Crystal	System	Method	Remark	Largest displacement of a host atom [Å]	Strain energy of the host lattice [eV]
interstitial O in the Ti(0001) subsurface	1.9 O atoms/nm², lowest-energy site within 2.15 Å below the surface	rev-vdW-DF2	magnetic, but relaxed without spin	0.15	0.14